First-principles data

| Crystal | Case | Method | Remark | Zr-O distance at the transition state (a bond that the reaction forms) [Å] | N-Cu distance at the transition state (a bond that the reaction forms) [Å] | Zr-N distance at the transition state (a bond that the reaction breaks) [Å] | Lower bound on the transition state's imaginary frequency [cm-1] |
|---|---|---|---|---|---|---|---|
| model native oxide of Cu: Cu2O(100), bridging OH coverage 5.6 per nm² | reaction Zr(NMe2)4 → Zr(NMe2)3* + NMe2* (with further changes of bonds; Zr(NMe2)4 = tetrakis(dimethylamido)zirconium), surface cell area 1.43 nm² | r²SCAN+rVV10 | crowded by its periodic images; the saddle may be that of another motion | 2.24 | 1.87 | 3.26 | 86 |